Computed values

Fr₃Ca₂At₂Br₅ [#139]; r2SCAN+rVV10; calculated minimum direct band gap: 4.03 eV; calculated E_gap with SO coupling: 3.22 eV; calculated minimum vertical band gap in the presence of SOC: 3.22 eV
Y₃SbP₂ [#164]; DFT (r2SCAN); Y–P nearest-neighbor distance: 2.85 angstrom; Y–Sb nearest-neighbor distance: 3.07 angstrom
Sc₂RuSi₂ [#127]; DFT (r2SCAN); wavelength of the reflectance dip: 550 nm; R_min at the reflectivity dip: 45 %
Sc₄Hf₃Zr [#12]; DFT (r2SCAN); N_3d(EF) of Sc in states/(eV·Sc atom): 0.98; N_5d(EF) of Hf in states/(eV·Hf atom): 1.16; N_4d(EF) of Zr in states/(eV·Zr atom): 1.35